Computed values

Compound  Method  Remark  Result
F-43m ZnS(110) on Cmc21 Bi2GeO5(100), fit 2  r²SCAN+rVV10 with HSE06 band edges  -  band offset VBM(ZnS) − VBM(Bi2GeO5) 1.25 eV; band offset CBM(ZnS) − CBM(Bi2GeO5) 1.12 eV
P63mc AlN(10-10) on Pnma InSbS3(001)  r²SCAN+rVV10 with HSE06 band edges  -  band offset VBM(AlN) − VBM(InSbS3) -0.557 eV; band offset CBM(AlN) − CBM(InSbS3) 2.94 eV
Be2C(111)/Cu2O(111)  r²SCAN+rVV10 with HSE06 band edges  -  band offset VBM(Be2C) − VBM(Cu2O) 0.923 eV; band offset CBM(Be2C) − CBM(Cu2O) 0.880 eV
SiGe(110)/KNdS2(10-11)  r²SCAN+rVV10 with HSE06 band edges  4f levels left out  band offset VBM(SiGe) − VBM(KNdS2) 2.08 eV; band offset CBM(SiGe) − CBM(KNdS2) 0.0142 eV
BaTe(100)/BaSiF6(10-10)  r²SCAN+rVV10 with HSE06 band edges  -  band offset VBM(BaTe) − VBM(BaSiF6) 5.85 eV; band offset CBM(BaTe) − CBM(BaSiF6) -2.42 eV
Si3Ge(112) [diamond structure (110)]/BeTe(110)  r²SCAN+rVV10 with HSE06 band edges  -  band offset VBM(Si3Ge) − VBM(BeTe) 0.571 eV; band offset CBM(Si3Ge) − CBM(BeTe) -0.988 eV
R-3m KHoS2(10-14) on C2/c Nb2O5(100)  r²SCAN+rVV10 with HSE06 band edges  4f levels left out  band offset VBM(KHoS2) − VBM(Nb2O5) 2.57 eV; band offset CBM(KHoS2) − CBM(Nb2O5) 1.64 eV
NdNbO4(22-1)/BaTe3(100)  r²SCAN+rVV10 with HSE06 band edges  4f levels left out  band offset VBM(NdNbO4) − VBM(BaTe3) -2.97 eV; band offset CBM(NdNbO4) − CBM(BaTe3) 0.828 eV
Pm-3m KMgF3(110) on F-43m GaAs(110), fit 2  r²SCAN+rVV10 with HSE06 band edges  -  band offset VBM(KMgF3) − VBM(GaAs) -6.71 eV; band offset CBM(KMgF3) − CBM(GaAs) 1.78 eV
MgCl2(0001)/AlF3(0001)  r²SCAN+rVV10 with HSE06 band edges  -  band offset VBM(MgCl2) − VBM(AlF3) 5.51 eV; band offset CBM(MgCl2) − CBM(AlF3) 1.76 eV
InSb(111)A/rhombohedral Al2O3(0001)  r²SCAN+rVV10 with HSE06 band edges  -  band offset VBM(InSb) − VBM(Al2O3) 2.78 eV; band offset CBM(InSb) − CBM(Al2O3) -5.20 eV
TiO2(110) (P42/mnm)/Ba2ZnBi2(110)  r²SCAN+rVV10 with HSE06 band edges  -  band offset VBM(TiO2) − VBM(Ba2ZnBi2) -3.52 eV; band offset CBM(TiO2) − CBM(Ba2ZnBi2) -0.180 eV
ZnSe(110)/Ba2CaWO6(001)  r²SCAN+rVV10 with HSE06 band edges  -  band offset VBM(ZnSe) − VBM(Ba2CaWO6) 1.46 eV; band offset CBM(ZnSe) − CBM(Ba2CaWO6) -0.445 eV
P42/mnm MgF2(110) on R-3 ZnPtF6(01-12)  r²SCAN+rVV10 with HSE06 band edges  -  band offset VBM(MgF2) − VBM(ZnPtF6) -1.58 eV; band offset CBM(MgF2) − CBM(ZnPtF6) 3.78 eV
NaHoS2(0001)/CrGeTe3(0001)  r²SCAN+rVV10 with HSE06 band edges  4f levels left out  band offset VBM(NaHoS2) − VBM(CrGeTe3) 0.189 eV; band offset CBM(NaHoS2) − CBM(CrGeTe3) 2.64 eV
La2Si2O7(001)/CdCN2(01-12)  r²SCAN+rVV10 with HSE06 band edges  -  band offset VBM(La2Si2O7) − VBM(CdCN2) -1.20 eV; band offset CBM(La2Si2O7) − CBM(CdCN2) 2.15 eV